First-principles data

compound  space group  case  functional  remark  result
product complex of the gas-phase protolysis Cu(hfac)(vtms) + HI → Cu(vtms)I + Hhfac  -  singlet; Hhfac: hexafluoroacetylacetone (enol), hfac: hexafluoroacetylacetonate, vtms: vinyltrimethylsilane, SiC5H12  ωB97X-D3(BJ)  -  H–O distance (bond formed in the reaction) 0.99 Å; Mayer bond order for the hydrogen–oxygen bond established in the course of the reaction 0.88
GaAs  -  Be(Ga)-Vac(Ga) associate, net spin 2 μB at charge -2 and 1 μB at charge -3  r²SCAN + one-dimensional multiphonon theory with HSE06 coupling  the pair isn't bound at some charges; other routes probably dominate; such values missed their lab check badly, and real capture can be far faster  electron capture cross section by direct multiphonon emission at 300 K for the defect in charge state -2 3.4e-20 cm²
ferroelectric orthorhombic HfO₂  -  Si(Hf)-Ta(Hf) associate, charge -2, spin 1/2, about C1 symmetry  PBEsol on HSE06 geometries  the electron may be partly the host's own  total spin population on the Hf atoms 0.13 electrons; total spin population on the O atoms 0.25 electrons; total spin population on the Si atoms 0.00 electrons; total spin population on the Ta atoms 0.61 electrons
α-cristobalite SiO₂(101) with 4.9 Q³ silanols/nm²  -  Cl atom (in ClOV; bonded to V) of the adsorbed product of the step O-VOCl2* + H → O-VOCl* + HCl (earlier: VOCl3 binds at O-H and loses Cl as HCl), coverage 0.61 per nm²  r²SCAN ΔSCF on r²SCAN+rVV10 geometries  its lab check passed, but had no case like this; the product may have lower forms  Cl 2p3/2 binding energy (referenced to the vacuum level of the adsorbate-free surface, calibrated to one measured line) 204.45 eV
TaN  P6̄m2, no. 187  free-standing 1.3 nm thick (0001) film, 9 atomic layers, both faces Ta-terminated, with 6.7 O atoms/nm² adsorbed in an ordered layer on the top face  DFT-r2SCAN  -  adsorbate height h_O measured from the film's topmost atom 1.16 Å; smallest O adatom–Ta nearest-neighbour separation 2.00 Å
amorphous In-Ga-O with In:Ga = 3:1  -  O atom (neighbours Ga at 1.98 Å (which has 5 O), In at 2.19 Å (4 O), In at 2.26 Å (6 O), In at 2.30 Å (5 O); 2.63 Å from the defect) at an O vacancy holding one H (charge +1; as H on metal; the missing O was bonded to 3 In and 1 Ga; nearest metals In at 2.1 Å, In at 2.1 Å, Ga at 2.4 Å, In at 2.6 Å and In at 3.6 Å)  HSE06 on r²SCAN geometries  such values missed their lab check; a learned potential made the glass  ¹⁷O C_Q -1.49 MHz; EFG tensor asymmetry 0.45
HfAl₃  I4/mmm, no. 139  free-standing 2.35 nm thick (112) film, D022 structure, 10 atomic layers, 300 K, current along [11-1]  DFT-r2SCAN  not checked against measurements  G_ball/W 10.1 G₀/nm; Sharvin conductance per unit cross section G_Sh/A 0.334 ×10¹⁵ S/m²; area-normalized ballistic conductance relative to bulk 0.690; conductivity normalised by its bulk value at the same constant τ 0.413
Cl-covered Si₀.₅Ge₀.₅(100) surface (2×1, 1 Cl on each dimer atom)  -  etch step (*Si)GeCl3 → *SiCl + GeCl2(g) (GeCl2 leaving; once the site has reacted with 2 HCl), at the Ge that starts bonded to Cl at 2.15, Cl at 2.15, Cl at 2.15 and Si at 2.43 Å, whose 2.15 Å bond breaks, whose 2.43 Å bond breaks, 1.22 nm² cell  HSE06-D3(BJ)//r²SCAN+rVV10  r2SCAN+rVV10 missed its lab check on barriers; includes the strain of a crowded layer; one random arrangement of the alloy  activation energy 0.93 eV
initially bare β-Si3N4(10-10), after adsorbing 6.0 H per nm²  -  removal of one surface atom as NH3(g), 1.32 nm² cell  rev-vdW-DF2//r²SCAN+rVV10  not checked against measurements; a rebuilt layer, which a real surface needn't reach; an upper bound  E_removal (easiest site found, any ligands from the surface) 4.61 eV
Cl_O in amorphous In-Ga oxide (In:Ga = 1:1)  -  at an O site originally bonded to Ga at 2.02 Å, In at 2.09 Å, In at 2.17 Å, In at 2.33 Å  HSE06 (relaxed in HSE06)  a learned potential made the glass; not checked against measurements; one site in one model  Fermi level, counted upwards from the conduction band minimum, at which the ion takes two electrons and parts into a neutral O vacancy and a distant ion (charge +1) 0.04 eV
Ge(100)-(2×1):Cl (one Cl on each dimer atom) with 1.6 Cl per nm² replaced by F  -  1.28 nm² cell  HSE06//r²SCAN+rVV10  r2SCAN+rVV10 missed its lab check on level shifts  modification-induced vacuum level shift, measured against the potential deep inside the slab 0.16 eV
ordered In₀.₅Ga₀.₅As  -  recoiling As atom, CuAu-ordered zinc blende structure, bonded to 2 Ga and 2 In, 144-atom cell at 0 K, kicked along [1 -0.15 -0.7], 42° from pointing at a bonded neighbour, on a line that passes 1.1 Å from the As atom 4.2 Å ahead  r²SCAN molecular dynamics  -  peak kinetic energy of any non-PKA atom (17.2 eV recoil) 2.0 eV
[Au(C₃H₃N₂)₂]- (solvent: water)  -  linear, singlet, ligand bound by 2 ring N; ligand, in any protonation state: imidazole  ωB97M-V/SMD//B3LYP-D4 with 12 explicit outer waters  -  net IAO charge on the outer-sphere waters -0.31 e
4H-SiC  P63mc  Sc on Si's site next to interstitial F, 4H polytype, charge -2, on the Si site with 4 C at 1.88 to 1.89 Å, atom: C with 3 Si at 1.77 to 1.87 Å, 1 Sc at 2.15 Å and 1 F at 2.25 Å, 2.1 Å from the defect  r²SCAN ΔSCF  such values missed their lab check  C 1s BE shift referenced to the same crystallographic site in the pristine host -2.18 eV; C 1s core-level shift with respect to the site-averaged pristine bulk value -2.21 eV; C 1s BE shift due to initial-state effects, relative to the same lattice site in the pristine bulk -2.09 eV; final-state term of the C 1s CLS (referenced to the equivalent site in the defect-free bulk) -0.09 eV
uncovered (111) face of rhodium  -  band of the symmetric Ti-Cl stretch of Cl bonded to Rh and Ti (one mode per cell) at the reacting site before the step TiCl3* → TiCl2* + Cl* (earlier: TiCl4 dissociates at its bond to Cl), 1.0 nm² cell  r²SCAN+rVV10  -  average interatomic distance in the bonds that stretch 2.314 Å; Cartesian harmonic force constant k coupling the two atoms along their bond 7.8 eV/Å²; proportion of the band due to the named motion 68 %
a-In–Ga–Zn–O with cation ratio In:Ga:Zn = 1:3:6  -  Zn atom (bonded to 5 O; 2.85 Å from the defect) at interstitial H (charge +1; as a hydroxyl; nearest metals Ga at 2.2 Å, Zn at 2.3 Å, Zn at 2.3 Å, Zn at 2.7 Å and Zn at 2.8 Å)  DFT-r2SCAN  such values missed their lab check; a learned potential made the glass; includes a lasting rearrangement of the glass  ⁶⁷Zn NMR quadrupolar coupling parameter C_Q 20.1 MHz; EFG tensor asymmetry 0.48
zircon-type ZrSiO₄  -  N(O)-N(O) associate, charge +1, spin 1/2, about C1 symmetry, nucleus: Zr with 6 O at 2.06 to 2.42 Å and 2 N at 2.16 to 2.25 Å, 2.16 Å from the atom with the most spin  r²SCAN on HSE06 geometries  a lower, rearranged state exists  e²qQ/h (⁹¹Zr) -33.6 MHz; N↑ − N↓ in the atom's Voronoi cell 0.006 electrons
gas-phase reaction SiH₃N(CH₃)₂ + (CH₃)₃CNH₂ → SiH₃NHC(CH₃)₃ + HN(CH₃)₂  -  -  ωB97M-V//ωB97X-D3(BJ)  -  Eckart transmission coefficient for the highest-energy transition state at 100 °C 3.8; Eckart transmission coefficient for the highest-energy transition state at 200 °C 2.1; Eckart transmission coefficient for the highest-energy transition state at 300 °C 1.7; Eckart transmission coefficient for the highest-energy transition state at 400 °C 1.4
hydroxylated monoclinic ZrO2(001), with 7.5 bridging OH per nm²  -  band of the O-H stretch of OH bonded to Mo and two Zr (one mode per cell) at the reacting site after the step O-H* + MoO2Cl2 → O-MoO2Cl* + HCl, 1.1 nm² cell  r²SCAN+rVV10  the product may have lower forms  average interatomic distance in the bonds that stretch 0.965 Å; Cartesian harmonic force constant k coupling the two atoms along their bond 47.9 eV/Å²
the gas-phase ion-pair formation e⁻ + IrCp(NH3) → IrCp⁻ + NH3⁺ + e⁻  -  -  CCSD(T)//ωB97X-D3(BJ)  not checked against measurements  thermochemical onset at 0 K 10.51 eV
cation–anion codoped Pca2₁ HfO₂ (Gd on 6.25% of cation sites, F on 3.12% of anion sites)  -  stress-free, one quasi-random Hf30Gd2O62F2 cell, uniform polarization reversal with oxygen crossing the cation planes, through Pbcm  r²SCAN+rVV10  4f levels left out  transition-state cell volume normalized per cation site 32.87 Å³; calculated E_gap (at the transition state) 4.74 eV
CH₃CH₂I(ads) → CH₂CH₂I(ads) + H(ads) on Mo(110) at a C₆H₆ precoverage of 1.7 nm⁻²  -  1.75 nm² cell  rev-vdW-DF2  this method missed its lab check on clean surfaces' barriers; the clean surface's value is doubtful; the saddle is mainly another motion than the bond's breaking; a reactant or product has no intact minimum; the clean surface's cell may differ in width; further bonds break past the saddle  coverage-induced shift of the transition-state energy from its clean-surface value, both relative to the gas phase 0.05 eV
reaction AlH3(N(CH3)3)* → AlH2(N(CH3)3)* + H* on Ir(111) precovered with 1.9 hfac per nm²  -  1.61 nm² cell, hfac: hexafluoroacetylacetonate  harmonic transition-state theory on RPBE//rev-vdW-DF2  it may split as it lands; may be too fast, as any rise to the separated fragments isn't counted  log10 of the forward rate coefficient in s⁻¹ at 200 °C 12.1; log10 of the forward rate coefficient in s⁻¹ at 300 °C 12.3; log10 of the forward rate coefficient in s⁻¹ at 400 °C 12.5
SiO₂/Si(110)  -  O atom (bonded to 2 Si at 1.61 to 1.63 Å with an angle of 150°; 2.5 Å from the defect's centre; 0.2 Å into the amorphous SiO2 from the interface) at interstitial H (charge +1; 1.3 Å into the Si from the interface) in a stack  DFT-HSE06  one small model of the interface  IAO partial charge on O in the ground state -0.89 e